Simulation summary

unpassivated clean GaAs(110) surface, neutral Sb atom on As's site, 1.35 nm² supercell by HSE06-D3(BJ)//r²SCAN+rVV10 (remark: r2SCAN+rVV10 missed its lab check) → segregation energy, 6th atomic layer → first (top) atomic layer (negative = favourable) -0.32 eV, 6th-to-2nd-layer segregation energy, negative when segregation is favoured -0.04 eV, segregation energy from the sixth atomic layer to the third atomic layer, negative if favourable -0.07 eV, layer-6-to-layer-4 segregation energy, negative values favour segregation -0.02 eV
chlorine-passivated silicon (110) surface, neutral As atom on Si's site, 1.25 nm² supercell by RPBE//r²SCAN+rVV10 (remark: r2SCAN+rVV10 missed its lab check; includes the strain of a crowded layer) → segregation energy, 6th atomic layer → first (top) atomic layer (negative = favourable) 0.21 eV, 6th-to-2nd-layer segregation energy, negative when segregation is favoured 0.09 eV, segregation energy from the sixth atomic layer to the third atomic layer, negative if favourable 0.04 eV, layer-6-to-layer-4 segregation energy, negative values favour segregation 0.00 eV, segregation energy from the sixth atomic layer to the top atomic layer, with that site's Cl gone to the gas as ½ Cl2 (negative if favourable) -0.44 eV
unpassivated clean AlN(101̄0) surface, neutral In atom on Al's site, 1.23 nm² supercell by rev-vdW-DF2//r²SCAN+rVV10 (remark: r2SCAN+rVV10 missed its lab check) → segregation energy, 6th atomic layer → first (top) atomic layer (negative = favourable) -0.81 eV, 6th-to-2nd-layer segregation energy, negative when segregation is favoured 0.04 eV, segregation energy from the sixth atomic layer to the third atomic layer, negative if favourable -0.18 eV, layer-6-to-layer-4 segregation energy, negative values favour segregation -0.02 eV
unpassivated clean GaAs(110) surface, neutral Si atom on Ga's site, 1.35 nm² supercell by r²SCAN+rVV10 (remark: this method missed its lab check; may include the trapping of the dopant's carrier) → segregation energy, 6th atomic layer → first (top) atomic layer (negative = favourable) -0.81 eV, 6th-to-2nd-layer segregation energy, negative when segregation is favoured -0.47 eV, segregation energy from the sixth atomic layer to the third atomic layer, negative if favourable -0.31 eV, layer-6-to-layer-4 segregation energy, negative values favour segregation -0.21 eV
unpassivated clean GaAs(110) surface, neutral Al atom on Ga's site, 1.35 nm² supercell by ωB97M-V//r²SCAN+rVV10 (remark: r2SCAN+rVV10 missed its lab check) → segregation energy, 6th atomic layer → first (top) atomic layer (negative = favourable) 0.22 eV, 6th-to-2nd-layer segregation energy, negative when segregation is favoured -0.03 eV, segregation energy from the sixth atomic layer to the third atomic layer, negative if favourable 0.01 eV, layer-6-to-layer-4 segregation energy, negative values favour segregation 0.00 eV
clean InP(001)-(2×4) in the mixed-dimer model, neutral Al atom on In's site, 2.77 nm² supercell by HSE06-D3(BJ)//r²SCAN+rVV10 (remark: r2SCAN+rVV10 missed its lab check) → segregation energy, 6th atomic layer → first (top) atomic layer (negative = favourable) 0.97 eV, segregation energy from the sixth atomic layer to the second atomic layer (a fourfold site next to one cation) (negative if favourable) 0.31 eV, segregation energy from the sixth atomic layer to the second atomic layer (a fourfold site next to two cations) (negative if favourable) 0.68 eV, segregation energy from the sixth atomic layer to the second atomic layer (a threefold site next to one cation) (negative if favourable) 0.71 eV, layer-6-to-layer-4 segregation energy, negative values favour segregation -0.07 eV
unpassivated clean GaN(101̄0) surface, neutral B atom on Ga's site, 1.32 nm² supercell by HSE06-D3(BJ)//r²SCAN+rVV10 (remark: r2SCAN+rVV10 missed its lab check) → segregation energy, 6th atomic layer → first (top) atomic layer (negative = favourable) -1.93 eV, 6th-to-2nd-layer segregation energy, negative when segregation is favoured -0.63 eV, segregation energy from the sixth atomic layer to the third atomic layer, negative if favourable -0.10 eV, layer-6-to-layer-4 segregation energy, negative values favour segregation -0.10 eV
clean InP(001)-2×4 with mixed dimers, neutral Zn atom on In's site, 2.77 nm² cell by rev-vdW-DF2//r²SCAN+rVV10 (remark: r2SCAN+rVV10 missed its lab check) → segregation energy, 6th atomic layer → first (top) atomic layer (negative = favourable) 0.01 eV, segregation energy from the sixth atomic layer to the second atomic layer (a fourfold site next to two cations) (negative if favourable) -0.05 eV, segregation energy from the sixth atomic layer to the second atomic layer (a threefold site next to one cation) (negative if favourable) -0.28 eV, layer-6-to-layer-4 segregation energy, negative values favour segregation -0.07 eV
adsorbate-free GaN(101̄0) at an in-plane lattice strain of +3.0%, neutral In atom on Ga's site, 1.40 nm² supercell by HSE06-D3(BJ)//r²SCAN+rVV10 (remark: r2SCAN+rVV10 missed its lab check) → segregation energy, 6th atomic layer → first (top) atomic layer (negative = favourable) -0.11 eV, 6th-to-2nd-layer segregation energy, negative when segregation is favoured 0.02 eV, segregation energy from the sixth atomic layer to the third atomic layer, negative if favourable -0.12 eV, layer-6-to-layer-4 segregation energy, negative values favour segregation -0.01 eV
unpassivated clean GaAs(110) surface, neutral In atom on Ga's site, 1.35 nm² supercell by RPBE//r²SCAN+rVV10 (remark: r2SCAN+rVV10 missed its lab check) → segregation energy, 6th atomic layer → first (top) atomic layer (negative = favourable) -0.24 eV, 6th-to-2nd-layer segregation energy, negative when segregation is favoured -0.15 eV, segregation energy from the sixth atomic layer to the third atomic layer, negative if favourable -0.01 eV, layer-6-to-layer-4 segregation energy, negative values favour segregation -0.01 eV
hydrogen-passivated silicon (110) surface, neutral Ge atom on Si's site, 1.25 nm² supercell by r²SCAN+rVV10 (remark: this method missed its lab check) → segregation energy, 6th atomic layer → first (top) atomic layer (negative = favourable) 0.12 eV, 6th-to-2nd-layer segregation energy, negative when segregation is favoured 0.00 eV, segregation energy from the sixth atomic layer to the third atomic layer, negative if favourable 0.00 eV, layer-6-to-layer-4 segregation energy, negative values favour segregation 0.00 eV
unpassivated clean GaN(101̄0) surface, neutral C atom on N's site, 1.32 nm² supercell by rev-vdW-DF2//r²SCAN+rVV10 (remark: r2SCAN+rVV10 missed its lab check) → segregation energy, 6th atomic layer → first (top) atomic layer (negative = favourable) -0.55 eV, 6th-to-2nd-layer segregation energy, negative when segregation is favoured -0.57 eV, segregation energy from the sixth atomic layer to the third atomic layer, negative if favourable -0.28 eV, layer-6-to-layer-4 segregation energy, negative values favour segregation -0.14 eV
unpassivated clean AlN(101̄0) surface, neutral Si atom on Al's site, 1.23 nm² supercell by HSE06-D3(BJ)//r²SCAN+rVV10 (remark: r2SCAN+rVV10 missed its lab check) → segregation energy, 6th atomic layer → first (top) atomic layer (negative = favourable) -1.07 eV, 6th-to-2nd-layer segregation energy, negative when segregation is favoured -1.29 eV, segregation energy from the sixth atomic layer to the third atomic layer, negative if favourable -0.45 eV, layer-6-to-layer-4 segregation energy, negative values favour segregation -0.47 eV
chlorine-passivated germanium (110) surface, neutral B atom on Ge's site, 1.36 nm² supercell by HSE06-D3(BJ)//r²SCAN+rVV10 (remark: r2SCAN+rVV10 missed its lab check; includes the strain of a crowded layer) → segregation energy, 6th atomic layer → first (top) atomic layer (negative = favourable) -0.52 eV, 6th-to-2nd-layer segregation energy, negative when segregation is favoured -0.29 eV, segregation energy from the sixth atomic layer to the third atomic layer, negative if favourable -0.10 eV, layer-6-to-layer-4 segregation energy, negative values favour segregation -0.05 eV, segregation energy from the sixth atomic layer to the top atomic layer, with that site's Cl gone to the gas as ½ Cl2 (negative if favourable) 1.09 eV